MgLaRbS3 [Cmcm, orthorhombic]
functional: r2SCAN+rVV10
nearest-neighbour bond length d(Mg–S): 2.40 Å
nearest-neighbour bond length d(La–S): 2.88 Å
nearest-neighbour bond length d(Rb–S): 3.41 Å

Sm3FeAlS7 [P63]
functional: DFT-r2SCAN
nearest-neighbour bond length d(Al–S): 2.23 Å
nearest-neighbour bond length d(Fe–S): 2.49 Å
nearest-neighbour bond length d(Sm–S): 2.81 Å

CrNa3Rb3Br8 [C2/m, monoclinic]
functional: r2SCAN+U+rVV10
nearest-neighbour bond length d(Cr–Br): 2.60 Å
nearest-neighbour bond length d(Na–Br): 2.95 Å
nearest-neighbour bond length d(Rb–Br): 3.34 Å

SnGaPdIrSr [P4/nmm, tetragonal]
functional: DFT-r2SCAN
nearest-neighbour bond length d(Pd–Ga): 2.54 Å
nearest-neighbour bond length d(Ir–Sn): 2.63 Å
nearest-neighbour bond length d(Sr–Sn): 3.38 Å

UYRa2O6 [I4/m, tetragonal]
functional: r2SCAN+U
nearest-neighbour bond length d(U–O): 2.16 Å
nearest-neighbour bond length d(Y–O): 2.26 Å
nearest-neighbour bond length d(Ra–O): 2.93 Å

C9H14ClNO6 [C2/c, monoclinic]
functional: r2SCAN+rVV10
nearest-neighbour bond length d(H–O): 0.98 Å
nearest-neighbour bond length d(H–N): 1.04 Å
nearest-neighbour bond length d(C–H): 1.08 Å
nearest-neighbour bond length d(C–O): 1.23 Å
nearest-neighbour bond length d(C–N): 1.35 Å
nearest-neighbour spacing d(C–C): 1.39 Å

Ir2La3Ge4 [C2/m, monoclinic]
functional: DFT-r2SCAN
nearest-neighbour bond length d(Ir–Ge): 2.44 Å
nearest-neighbour bond length d(La–Ge): 3.16 Å

SnInPd6Ba2 [C2/m, monoclinic]
functional: DFT-r2SCAN
nearest-neighbour bond length d(Pd–Sn): 2.63 Å
nearest-neighbour bond length d(Pd–In): 2.68 Å
nearest-neighbour bond length d(Ba–Pd): 3.34 Å

Zn2AgCu [I-4m2, tetragonal]
functional: DFT-r2SCAN
nearest-neighbour bond length d(Ag–Zn): 2.64 Å
nearest-neighbour bond length d(Cu–Zn): 2.64 Å

C17H12ClNO2 [P-1, triclinic]
functional: r2SCAN+rVV10
nearest-neighbour bond length d(H–N): 1.03 Å
nearest-neighbour bond length d(H–O): 1.03 Å
nearest-neighbour bond length d(C–H): 1.08 Å
nearest-neighbour bond length d(C–O): 1.29 Å
nearest-neighbour bond length d(C–N): 1.32 Å
nearest-neighbour spacing d(C–C): 1.36 Å

Zn2P2O7 [P-1, triclinic]
functional: DFT-r2SCAN
nearest-neighbour bond length d(P–O): 1.51 Å
nearest-neighbour bond length d(Zn–O): 1.93 Å

YAm3Ti4O12 [P1]
functional: r2SCAN+U
nearest-neighbour bond length d(Ti–O): 1.96 Å
nearest-neighbour bond length d(Y–O): 2.26 Å
nearest-neighbour bond length d(Am–O): 2.42 Å

SnKRbS3 [P-1, triclinic]
functional: r2SCAN+rVV10
nearest-neighbour bond length d(Sn–S): 2.34 Å
nearest-neighbour bond length d(K–S): 3.13 Å
nearest-neighbour bond length d(Rb–S): 3.31 Å

cubic perovskite SrTaO3 [Pm-3m]
functional: DFT-r2SCAN
nearest-neighbour bond length d(Ta–O): 2.02 Å
nearest-neighbour bond length d(Sr–O): 2.85 Å

Ga8Pd2Rh [C2/m, monoclinic]
functional: DFT-r2SCAN
nearest-neighbour spacing d(Ga–Ga): 2.47 Å
nearest-neighbour bond length d(Rh–Ga): 2.48 Å
nearest-neighbour bond length d(Pd–Ga): 2.61 Å

GaZn3Au4 [I4/mmm, tetragonal]
functional: DFT-r2SCAN
nearest-neighbour bond length d(Au–Zn): 2.72 Å
nearest-neighbour bond length d(Au–Ga): 2.75 Å